First-principles data

[r2SCAN] ThGe2(001) surface (Cmcm): WF = 3.71 eV
[r2SCAN] Fe5Ge (P-3m1), interstitial F: volume change on inserting one F atom = 15.3 Å³, Δμ_tot of the cell upon incorporation of a single F atom = 1.62 Bohr magnetons